| Compound | System | Method | Remark | Quadrupole coupling C_Q of ¹⁷O [MHz] | Field-gradient asymmetry η |
|---|---|---|---|---|---|
| InGaZnO₄ in a low-density amorphous state at 5.24 g/cm³ | O atom (bonded to 3 In; 3.64 Å from the defect) at an O vacancy (charge 0; the missing O was bonded to 1 In, 1 Ga and 2 Zn; nearest metals Ga at 1.5 Å, In at 1.9 Å, Zn at 2.4 Å, Zn at 2.5 Å and Zn at 3.6 Å) | r2SCAN meta-GGA | such values missed their lab check; a learned potential made the glass | 5.98 | 0.50 |